DFT results

Q: What does LAK on r²SCAN geometries give for a Ga atom (bonded to 4 O; 3.44 Å from the defect) at interstitial H (charge -1; as H on metal; nearest metals Zn at 1.8 Å, In at 1.8 Å, In at 2.7 Å, Zn at 3.3 Å and Zn at 3.3 Å) in non-crystalline In–Ga–Zn oxide with [In]:[Ga]:[Zn] = 3:2:1 (remark: such values missed their lab check; a learned potential made the glass; usually not the lowest form at this charge)?
A: The gallium-71 quadrupolar coupling C_Q is 22.2 MHz.

Q: What does HSE06 on r²SCAN geometries give for crystalline GaAlAs2 (P-4m2) with 6.8×10²⁰ cm⁻³ of Mg impurities at 6.25% Al-site occupancy (ordered alloy, neutral dopants in a periodic supercell, undoped r2SCAN lattice parameters, without SOC) (remark: not checked against measurements)?
A: The Fermi level depth below the valence band maximum (undoped host, rigid-band approximation, same hole concentration) is 0.188 eV and the N(E_F) of the undoped host with rigid bands at the same hole concentration is 5.7e+21 per eV per cm³.

Q: What does PBEsol on HSE06 geometries give for Mn_Hf in ordered Hf0.5Zr0.5O2 in No. 7 (polar orthorhombic phase, Hf and Zr in alternate (001) planes, charge -1, spin 2, about C1 symmetry, nucleus: Mn with 6 O at 1.93 to 2.44 Å, part of the defect and with the most spin) (remark: transition-metal guests' couplings missed their lab check; the orbital term is left out, and may be large)?
A: The ⁵⁵Mn isotropic hyperfine coupling constant is -89.5 MHz and the ⁵⁵Mn anisotropic hyperfine coupling b (A∥ = a + 2b) is 28.5 MHz.

Q: What does rev-vdW-DF2 give for the reaction Ru(dmbd)(CO)3* → Ru(dmbd)(CO)2* + CO* on Ru(10-15) (dmbd: 2,3-dimethylbutadiene) (remark: this method missed its lab check; an earlier saddle may be higher; it probably has a faster way to split)?
A: The barrier height from the adsorbed reactant to the transition state is 0.03 eV and the E_a,app (from the gas-phase reactant) is -4.82 eV.